- Zn3HgSSe3 in Pm: DFT-PBEsol (remark: without LO-TO splitting) top optical phonon 279 cm⁻¹
- C₄N₅Te₃ in #2: r²SCAN+D3(BJ)-ATM+SOC (remark: doubtful: it includes the strain energy of another functional's geometry) energy of formation 0.55 eV per atom